r2SCAN+rVV10 run on tetragonal CrSeI [P4_2/mmc, No. 131] finished: ρ = 5.49 g cm⁻³, E_coh per atom = 3.35 eV atom⁻¹
r2SCAN run on tetragonal MoMg3N4 [I-42m, No. 121] finished: ρ = 3.63 g cm⁻³, decomposition energy ΔE_d (compound minus competing phases) = 40 meV per atom, E_coh per atom = 4.70 eV atom⁻¹